Calculated properties

(Mg, Zr) co-doped layered hexagonal AlN with 8.33% Mg and 8.33% Zr on the cation sites, layers held flat (epitaxially strained to the (0001) plane of the wurtzite phase at +1% biaxial strain, single Al40Mg4Zr4N48 SQS) was studied in r2SCAN+rVV10, where its N effective coordination number equals 3.7 and its average first-shell bond length of N equals 1.880 Å.